Simulation summary

- HfO4W in Cmmm, orthorhombic, (100) surface plane, film 6.8 angstroms in thickness: r2SCAN meta-GGA E_surf 0.82 J m⁻²
- LiPbYb in P-6m2, hexagonal, (11-20) surface plane, film 7.3 angstroms in thickness: DFT (PBEsol) E_surf 0.88 J m⁻²
- CaHSBr in P63mc, (11-20) surface, 4.3 Å film: HSE06 hybrid DFT E_surf 0.23 J m⁻²
- L21 InNi2U, (110) surface plane, film 4.5 angstroms in thickness: PET-OMat-S (machine-learned potential) E_surf 1.16 J m⁻²
- TaMoN in Cm, (010) surface, 4.4 Å film: r2SCAN meta-GGA E_surf 2.70 J m⁻²
- Sn2SrZn2 in P21/m, monoclinic, (100) surface plane, film 9.4 angstroms in thickness: HSE06 hybrid DFT (remark: doubtful: it includes the strain energy of another functional's geometry) E_surf 0.59 J m⁻²
- NiAuSn3 in P21/c, (001) surface, 8.4 Å film: HSE06 hybrid DFT (remark: doubtful: it includes the strain energy of another functional's geometry) E_surf 0.50 J m⁻²
- ordered ZrSb0.5P0.5 in P63/mmc, hexagonal, (11-20) surface plane, film 3.8 angstroms in thickness: SevenNet-l3i5 (machine-learned potential) (remark: doubtful) E_surf 1.26 J m⁻²
- AlCr2 in P-3m1, trigonal, (10-10) surface plane, film 14.1 angstroms in thickness: WC (remark: doubtful: it includes the strain energy of another functional's geometry) E_surf 3.54 J m⁻²
- MnSi2 in I4/mmm, (001) surface, 11.0 Å film: SevenNet-0 (machine-learned potential) E_surf 1.37 J m⁻²
- PtNi5Al6 in Cmmm, (010) surface, 6.2 Å film: r²SCAN+rVV10 E_surf 1.98 J m⁻²
- NbO3Sr in R-3c, rhombohedral, (11-20) surface plane, film 8.5 angstroms in thickness: HSE06 hybrid DFT (remark: doubtful: it includes the strain energy of another functional's geometry) E_surf 1.34 J m⁻²
- Sr2Ca2Bi2S in I4/mmm, (100) surface, 10.3 Å film: r2SCAN meta-GGA E_surf 0.56 J m⁻²
- Bi3O6Sc in P21/c, monoclinic, (010) surface plane, film 12.3 angstroms in thickness: DFT-LDA (remark: doubtful: it includes the strain energy of another functional's geometry) E_surf 0.64 J m⁻²
- Ca2AsH in P4/nmm, (100) surface, 8.7 Å film: DFT-LDA (remark: doubtful: it includes the strain energy of another functional's geometry) E_surf 0.78 J m⁻²
- Ga3RhSc2 in P63/mmc, hexagonal, (10-10) surface plane, film 13.6 angstroms in thickness: HSE06 hybrid DFT (remark: doubtful: it includes the strain energy of another functional's geometry) E_surf 1.37 J m⁻²
- Rb2OsO4 in I-42m, (101) surface, 15.2 Å film: MACE-MPA-0 (machine-learned potential) E_surf 0.17 J m⁻²
- Cs2I6Ta in Fm-3m, cubic, (111) surface plane, film 19.7 angstroms in thickness: DFT-LDA (remark: doubtful: it includes the strain energy of another functional's geometry) E_surf 0.10 J m⁻²
- BPSe4 in I-4, tetragonal, (100) surface plane, film 11.2 angstroms in thickness: TM E_surf 0.38 J m⁻²
- BaCaCuO3 in C2/m, monoclinic, (100) surface plane, film 12.4 angstroms in thickness: HSE06 hybrid DFT (remark: doubtful: it includes the strain energy of another functional's geometry) E_surf 0.52 J m⁻²
- Ag4CuS2 in R-3m, rhombohedral, (0001) surface plane, film 21.3 angstroms in thickness: DFT (PBEsol) E_surf 0.19 J m⁻²
- GaHfV in P4/nmm, tetragonal, (100) surface plane, film 3.7 angstroms in thickness: DFT-LDA (remark: doubtful: it includes the strain energy of another functional's geometry) E_surf 2.40 J m⁻²
- AuAg2Sn in I-4m2, (100) surface, 8.6 Å film: r²SCAN+rVV10 E_surf 1.02 J m⁻²
- Ca2InIr2Sn3 in Cm, monoclinic, (010) surface plane, film 10.8 angstroms in thickness: HSE12s (remark: doubtful: it includes the strain energy of another functional's geometry) E_surf 1.20 J m⁻²
- CuGeHf2 in P21/m, monoclinic, (110) surface plane, film 9.0 angstroms in thickness: BEEF-vdW (remark: doubtful: it includes the strain energy of another functional's geometry) E_surf 2.07 J m⁻²
- Hf5NbRh4 in P4/mmm, tetragonal, (110) surface plane, film 9.3 angstroms in thickness: vdW-DF2 (remark: doubtful: it includes the strain energy of another functional's geometry) E_surf 1.45 J m⁻²
- MgS3Zn2 in Cmc21, orthorhombic, (100) surface plane, film 11.6 angstroms in thickness: HSE06 hybrid DFT E_surf 0.41 J m⁻²
- CoNi5 in P4/mmm, tetragonal, (101) surface plane, film 7.1 angstroms in thickness: EAM (force field) E_surf 2.08 J m⁻²
- Nb5W3 in P4/mmm, tetragonal, (110) surface plane, film 11.4 angstroms in thickness: DFT (PBEsol) E_surf 2.79 J m⁻²
- Ga2PdY2 in C2/m, monoclinic, (010) surface plane, film 6.4 angstroms in thickness: r2SCAN meta-GGA E_surf 1.48 J m⁻²
- Ba2F6Mg in P-3m1, trigonal, (10-10) surface plane, film 19.9 angstroms in thickness: r2SCAN meta-GGA E_surf 0.71 J m⁻²
- AsHgP in R3m, rhombohedral, (11-20) surface plane, film 5.1 angstroms in thickness: r2SCAN meta-GGA E_surf 0.31 J m⁻²